Simulation summary

amorphous Al2O3 with 7.2 F per nm², surface F atom (bonded to Al; accepting an H bond from S; 0.3 Å above the adsorbate-free surface's top heavy atom) beside intact adsorbed H2S, coverage 0.90 per nm² by r2SCAN ΔSCF on r2SCAN+rVV10 geometries (remark: its lab check passed, but had no case like this; one small patch, and a learned potential made the glass; the surface is metastable, as it has a lower form; a bond of the surface opens) -> F 1s binding energy (referenced to the vacuum level of the adsorbate-free surface, calibrated to one measured line) 691.37 eV